Simulation summary

Q: What does r2SCAN shifted to the HSE06 gap give for Cs3Er(AsO4)2 (space group P-3m1)?
A: The zero-frequency electronic refractive index is 1.71, the optical dielectric constant is 2.92, the refractive index at 589 nm is 1.73, the birefringence in the long-wavelength limit is 0.016, the optical birefringence at 589 nm is 0.017 and the Abbe number is 55.